DFT results

1. TaC in P3m1, neutral Ta interstitial, 30-atom cell, C-rich: DFT-PBE ΔEf 1.43 eV